First-principles data

Compound; Symmetry; Functional; Result
Au5SbS4; P1; r2SCAN+rVV10; "volumetric mass density 9.09 g/cm^3; energy above the convex hull of competing phases 30 meV atom⁻¹; cohesive energy per atom 3.51 eV/atom"
LiV6O15; Cm; r²SCAN; "volumetric mass density 3.46 g/cm^3; cohesive energy per atom 5.78 eV/atom; total density of states (TDOS) at E_F 0.11 per eV per atom"
Zr6AlGe; F4_132; r²SCAN; "volumetric mass density 6.43 g/cm^3; energy above the convex hull of competing phases 133 meV atom⁻¹; cohesive energy per atom 5.53 eV/atom; total density of states (TDOS) at E_F 0.82 per eV per atom"
Zn3AlAs3; P4_2/nmc; r2SCAN+rVV10; "volumetric mass density 5.10 g/cm^3; energy above the convex hull of competing phases 25 meV atom⁻¹; cohesive energy per atom 2.86 eV/atom"